At the ωB97M-V/SMD//B3LYP-D4 level, the aqueous oxidation of the Ge-Si bond of Ge(SiH3)(OH)2-SiH3 (a cluster model of SiGe) by H2O2 (no further explicit waters, etchant at 1 mol/L, multistep oxidation) (remark: this method missed its lab check) shows an electronic energy of the third intermediate relative to the separated reactants (with the bond broken and nothing in its place) of -21.7 kJ/mol, an electronic energy of the fourth transition state relative to the separated reactants (Ge-O forms, O-O breaks and H transfer) of 44.7 kJ/mol and a ΔE_el(separated reactants → product complex) of -491.3 kJ mol⁻¹.